First-principles data

bare Ru(0001) versus methylated amorphous SiO2 (a model of SiOCH), with 2.8 Si-CH3 and 1.4 OH per nm², initial uptake of tricarbonyl(2,3-dimethylbutadiene)ruthenium after the inhibitor butanal (100 Pa; a full layer wherever it stays), precursor partial pressure 10 Pa; transition-state theory on r²SCAN+rVV10 (no better than guessing on published processes) (remark: this method missed its lab check on sticking probabilities; first steps on ideal surfaces, not a film's selectivity; one patch of a glass that a learned potential made; the limits are for a further step that takes 1 s or no time; the slab may have a lower form; this approach missed its lab check on selectivity; uptake on Ru(0001) may be too high; uptake on SiOCH may be too low); lower estimate of log10 of the relative uptake rate, Ru(0001) vs. SiOCH, at T = 250 °C: -1.8; lower estimate of log10 of the relative uptake rate, Ru(0001) vs. SiOCH, at T = 350 °C: -2.2; upper bound of log_10(r_Ru(0001)/r_SiOCH), r = uptake rate, at 250 °C: -0.1; upper bound of log_10(r_Ru(0001)/r_SiOCH), r = uptake rate, at 350 °C: 0.5